First-principles data

With RPBE on rescaled r2SCAN geometries, we obtain for the Co_Cu–Mn_Cu defect pair in Cu [Fm-3m] (108-site supercell) (remark: the same calculation in r2SCAN missed its lab check on indium's pairs in Cu and Ag) a binding energy (most stable structure identified, positive for attraction and negative for repulsion) of 0.152 eV.